According to r²SCAN, neutral V(Ni) in NiCoHfSi2 [No. 119] (25-atom supercell, referenced to the pure elements) (remark: doubtful: it includes the strain energy of another functional's geometry) has a defect formation energy of 1.60 eV.
At the GGA-PBEsol level, a (100)-oriented surface of Th2S3-type Ti2O3 (slab thickness = 15.6 Å) shows a γ_surf of 1.57 J/m^2.
At the GGA-PBE level, neutral V(S) (site 1 of 4) in ordered Si0.25Ge0.75S2 [No. 5] (periodic cell with 24 atoms) shows an average outward movement of the atoms coordinating the defect site of -0.350 angstrom and a maximum change in position of a host atom of 0.575 angstrom.
According to PBE+D3(BJ), neutral O(i) in beta-V2O5 (periodic cell with 28 atoms) has a computed max. energy gap near E_F of 0.770 eV and a computed E_gap (HOMO-LUMO) of 0.590 eV. Experimentally, V2O5 (phase not stated) has an optical gap of 2.2 eV (undoped).
At the HSE06@PBE level, a (110)-oriented surface of chalcopyrite GaP0.5As0.5 [No. 122] (slab thickness = 9.8 Å) shows a computed smallest valence-to-conduction band gap at the same k-point of 1.853 eV. Experiment gives GaP0.5As0.5 (alloy, F-43m) a smallest direct gap of 2.04 eV (polycrystal, 1e+17 carriers per cm³, 300 K, electroreflectance).
At the GGA-PBE level, ordered Mg0.5Zn0.5SnO3 [No. 26] shows an E_form of -1.75 eV/atom.
At the GGA-PBEsol level, a (100)-oriented surface of ordered Sc0.4In0.2Al0.4N [No. 12] (slab thickness = 13.2 Å) shows a conduction band minimum below the vacuum level of 3.60 eV.
According to GGA-PBEsol, a thin film exposing the (001) face of ScS (roughly 8 Å in thickness, outermost Sc sites occupied by Sn) has an electronic DOS in a window of about ±0.2 eV centered on the Fermi energy of 0.435 states/eV per atom.
At the GGA-PBEsol level, a (11-20)-oriented surface of ordered Mg0.5Zn0.5Se [No. 160] (slab thickness = 8.1 Å) shows a VBM depth below vacuum of 5.92 eV.
According to PBE+D3(BJ), an atomically thin sheet of WSSe [No. 164] (2-layer stack) has an energy of cleavage of 0.62 J/m^2.
At the PET-OMat-S+D3(BJ) (machine-learned potential) level, a sheet of Sn4Se5S3 [Cm] (2 layers) shows an energy of cleavage of 0.36 J/m^2.
According to GGA-PBEsol, neutral V(Al) (site 6 of 8) in Al8MoTi3 [No. 44] (24-atom supercell, referenced to the pure elements) has a defect formation energy of 1.83 eV.
At the GGA-PBE level, a (10-10)-oriented surface of 2H-SiC [No. 186] (hydrogen-terminated film, 5.4 Å thick) shows a VBM depth below vacuum of 5.07 eV.
According to r²SCAN, a (010)-oriented surface of GaAlScN3 [No. 15] (slab thickness = 9.3 Å) has a conduction band minimum below the vacuum level of 2.57 eV.
According to PET-OMat-S (machine-learned potential), a (010)-oriented surface of SnBaS2 [No. 14] (slab thickness = 12.1 Å) has a γ_surf of 0.17 J/m^2.
According to GGA-PBE, neutral Li(i) in ordered Ga0.5Al0.5N [No. 156] (periodic cell with 36 atoms) has a maximum change in position of a host atom of 0.115 angstrom.
At the PET-MAD-S 1.6 (machine-learned potential) level, Bi(Mg) (next to 2 P and 2 Se) in Mg4P2Se [No. 123] (substitution level 1/16) shows a substitution energy E_sub of 1.07 eV.
At the HSE06@PBE level, a (010)-oriented surface of monoclinic ZrO2 (slab thickness = 5.2 Å) shows a VBM depth below vacuum of 4.99 eV.
According to GGA-PBE, BaLi4N2 [No. 141] has a conduction-band effective mass of 0.31 mₑ.
According to r2SCAN+rVV10, a (11-20)-oriented surface of ordered In0.25Ga0.5Al0.25Sb [No. 160] (slab thickness = 8.8 Å) (remark: doubtful: it includes the strain energy of another functional's geometry) has a γ_surf of 0.62 J/m^2.
At the GGA-PBEsol level, In(Pd) in NiPd [No. 166] (dopant: In, 25%) shows an a of 2.682 angstrom, a cell length c of 12.71 angstrom, an avg. dopant–NN distance (12 neighbors) of 2.653 angstrom and a relative variation of the volume per atom of 3.944 %.
According to GGA-PBE, neutral Cu(Be) (12-fold site) in AlCuBe4 [No. 8] (-4.5% biaxial strain in the (110) plane, 36-atom supercell) has an average outward movement of the atoms coordinating the defect site of 0.045 angstrom and a maximum change in position of a host atom of 0.086 angstrom.
At the GGA-PBEsol level, a (010)-oriented surface of ordered Zr0.5Ti0.5Si2 [No. 59] (slab thickness = 7.2 Å) (remark: doubtful: it includes the strain energy of another functional's geometry) shows a γ_surf of 1.83 J/m^2.
According to r2SCAN+rVV10, ordered Ga0.6Al0.2In0.2As0.2Sb0.8 [No. 8] has a conduction-band effective mass of 0.04 mₑ.